Calculated properties

Formula, Symmetry, Case, Theory, Remark, ²⁹Si Fermi contact term [MHz], Silicon-29 dipolar hyperfine coupling constant (A∥ − A_iso)/2 [MHz]
diamond cubic Si, Fd-3m, "B on Si's site next to interstitial Mn, charge +1, spin 5/2, about C3v symmetry, nucleus: Si with 1 B at 2.09 Å and 3 Si at 2.39 Å, 4.3 Å from the atom with the most spin", r2SCAN on HSE06 geometries, the isotropic part lacks core polarization, -6.59, -0.61